Computed values

## hexagonal tungsten(IV) sulfide (WS2) in P63/mmc, no. 194
r2SCAN meta-GGA results
electronic permittivity by r2SCAN: 11.34
experiment: WS2 (3R, R3m): electronic permittivity 19 (in the basal plane, 298 K, derived from reflectance at 0.83 um)

## LaScPd2Bi2 in R3m
r2SCAN meta-GGA results
shear modulus: 35 GPa
Young's modulus: 93 GPa

## rhombohedral Cu4SnP10 in R3m, no. 160, temperature: 600, bands: hse06, carriers: electrons, doping: 19
phonons at Γ and the response to a field (r2SCAN) results
static permittivity, as AMSET was given it: 16.0
polar phonon's effective energy: 12 meV

## orthorhombic VReS4 in Pnma, no. 62, (0 0 1) facet
r2SCAN+rVV10 results
ionization energy: 5.65 eV

## rhombohedral MgSn2WO6 in R3, no. 146
r2SCAN meta-GGA results
volume: 16.5 Å³ per atom

## olivine-type LiNiAsO4
r2SCAN+U results
bulk modulus: 101 GPa

## rhombohedral Mg2HfTiN4 in R-3m, no. 166
DFT (PBEsol) results
shear modulus: 148 GPa
Young's modulus: 357 GPa

## hexagonal YZr3B8 in P6/mmm, no. 191
r2SCAN meta-GGA results
formation energy: -0.97 eV per atom

## ScZr3Ru4 in Pmm2
r2SCAN meta-GGA results
formation energy: -0.41 eV per atom

## hexagonal ScHfAl in P63/mmc, no. 194
r2SCAN, from the Fermi surface results
mean plasma frequency: 3.14 eV

## tetragonal Ti2RuO6 in P42/mnm, no. 136
r2SCAN+U results
largest atomic moment: 1.19 μB
magnetisation: 0.00 T
lead of parallel spins over the best other order: -6 meV per magnetic atom

## cubic Li3La3Bi4 in I-43d, no. 220
r2SCAN meta-GGA results
volume: 27.0 Å³ per atom

## hexagonal barium manganese trioxide (BaMnO3) in P63cm, no. 185
HSE06 hybrid DFT results
calculated band gap: 4.03 eV

## orthorhombic InGaVO4 in Imma, no. 74
r2SCAN meta-GGA results
magnetic moment: 0.00 μB per atom

## monoclinic Bi2AsS2 in C2/m, no. 12
rev-vdW-DF2 results
calculated band gap: 0.20 eV

## NaTi2BrCl8 in P21/m
r2SCAN+U+rVV10 results
density: 2.65 g/cm³
energy above competing phases: 11 meV/atom

## K2Hg3NiO6 in R-3, temperature: 600, bands: hse06, carriers: electrons, doping: 19
strained cells' levels (r2SCAN, without spin-orbit coupling) results
electrons' deformation potential: 1.5 eV

## trigonal Sc2MoC3 in P-3m1, no. 164, (01-11) facet, another cut
r2SCAN meta-GGA results
surface energy: 1.93 J/m²

## triclinic Cr4Ti5GeO18 in P1, no. 1
r2SCAN+U results
remark: without LO-TO splitting
highest zone-center phonon: 828 cm⁻¹

## tetragonal CuGa3As2Te2 in P-4m2, no. 115
r2SCAN+rVV10 results
formation energy: -0.36 eV per atom

## orthorhombic TaPd2 in Immm, no. 71, (0 5 1) facet
r2SCAN+rVV10 results
work function: 4.72 eV

## monoclinic InAsSe3 in C2/m, no. 12, carriers: electrons
HSE06 hybrid DFT results
least vertical distance from the electrons' band to the next, near its edge, in HSE06, up to 5 eV: 0.26 eV
limited density-of-states mass of the electrons in HSE06: 0.36 mₑ

## orthorhombic GaP3N6 in Fdd2, no. 43
HISS results
calculated band gap by HISS: 5.24 eV
calculated excess of the least direct gap over the band gap by HISS: 0.00 eV

## Fe3Ni in R-3m
r2SCAN meta-GGA results
formation energy: -0.05 eV per atom

## PdZn5 in P-62m, (0001) surface
r2SCAN meta-GGA results
surface energy: 1.06 J/m²

## tetragonal CoZn in P4/mmm, no. 123, (1 1 0) facet
r2SCAN meta-GGA results
work function: 4.36 eV

## orthorhombic strontium metaborate (SrB2O4) in Pbcn, no. 60, (0 0 1) facet
r2SCAN meta-GGA results
surface energy: 0.38 J/m²

## rhombohedral Li2Lu2CO2 in R-3m, no. 166
HISS results
calculated band gap by HISS: 1.60 eV
calculated excess of the least direct gap over the band gap by HISS: 0.30 eV

## hexagonal YGaO3 in P63cm, no. 185
DD-RSH-CAM with spin-orbit coupling results
calculated band gap: 6.07 eV

## tetragonal FeCo4Ni3 in I4/mmm, no. 139
phonons alone in PBEsol, with the spins held in order, at 300 K results
phonon-limited resistivity at 300 K: 2.37 μΩ cm
phonon-limited mean free path of electrons at 300 K: 61.6 nm

## trigonal Li3BaYMg2Sb4 in P3m1, no. 156, temperature: 300
derived from AMSET without the carriers' screening of phonons (r2SCAN's bands fitted to HSE06's, with spin-orbit coupling), and from the phonons' Boltzmann equation (r2SCAN) results
peak figure of merit with electrons at 600 K for the lattice scaled from 300 K: 0.67

## orthorhombic Ti3Nb2B2 in Cmmm, no. 65
r2SCAN meta-GGA results
shear modulus: 68 GPa
Young's modulus: 180 GPa